DFT results

Task: estimate the DFT (r2SCAN) result for Al-doped Σ9 (114)[1-10] symmetric tilt grain boundary in bcc W (most stable solute configuration, Γ = 1/0.85 atoms/nm²).
Answer: smallest Al-W spacing around the Al solute 2.61 Å, Q_Bader(Al solute) 1.58 e and Voronoi polyhedral volume of the Al solute atom 15.2 Å³